Computed values

Crystal; Symmetry; Functional; Formation energy [eV per atom]
monoclinic Nb4CN3; No. 6; HSE06; -0.8